First-principles data

transition-state theory on rev-vdW-DF2//r2SCAN+rVV10 (no better than guessing on published processes) predicts that the initial uptake of bis(cyclopentadienyl)ruthenium after the inhibitor ethanol (100 Pa; a full layer wherever it stays) on uncovered TiN(100) vs. amorphous Si3N4 functionalized with NH2 at 4.3/nm² and NH at 4.3/nm² (precursor supplied at 10 Pa) (remark: this method missed its lab check on sticking probabilities; first steps on ideal surfaces, not a film's selectivity; one patch of a glass that a learned potential made; the slab has a lower form; this approach missed its lab check on selectivity; uptake on Si3N4 is rough; uptake on TiN(100) may be too low) has a log10 of the uptake rate on TiN(100) over that on Si3N4 (150 °C) of -13.4, a log10 of the uptake rate on TiN(100) over that on Si3N4 (250 °C) of -10.6 and a log10 of the uptake rate on TiN(100) over that on Si3N4 (350 °C) of -8.8.